compound; symmetry; system; functional; work function [eV]; measured
Co1 Nb1 Pb1(110) surface; F-43m; 8.5 Å film; LDA; 4.49; -
ZrTiSi4; F222; (110) surface, 8.5 Å film; GGA-PBEsol; 4.05; -
Pb3 Sn1(0001) surface; P6_3/mmc; 8.5 Å film; PW91; 3.87; -
W4BO; I-4m2; (100) surface, 8.7 Å film; LDA; 4.86; -
epsilon-titanium(II) oxide(10-11) surface; -; 4.7 Å film; GGA-PBEsol; 3.40; TiO (phase not stated): work function = 4.7 eV (photoemission spectroscopy)
As1 Ba1 Cu2 P1(100) surface; I4mm; 6.1 Å film; GGA-PBEsol; 3.86; -
Cu2 Ti1; -; (001) slab, about 9 Å thick (on the ordered crystal's own axes); optB88-vdW; 4.50; -
Cu5 Ni1(100) surface; C2/m; 8.2 Å film; optB88-vdW; 5.14; -